First-principles data

Zr2PdN in R-3m was studied in r2SCAN+rVV10, where its mean atomic volume equals 16 Å³ per atom.

Ba7SrSi16 in Pm was studied in r²SCAN, where its effective mass of electrons equals 0.43 m_e.

BaFeTeO6 in P312 was studied in r²SCAN (remark: doubtful), where its unit-cell parameter a equals 5.169 angstrom and its average nearest-neighbour interatomic distance equals 2.017 angstrom.

BeZn3S4 in P-43m (-0.8% uniaxial strain along [001]) was studied in LDA, where its softest optical mode frequency at q = 0 (negative if unstable) equals 95.81 cm-1, its average high-frequency dielectric constant equals 5.990, its long-wavelength refractive index n_∞ averaged over polarisation directions equals 2.447 and its extraordinary minus ordinary refractive index equals -0.009.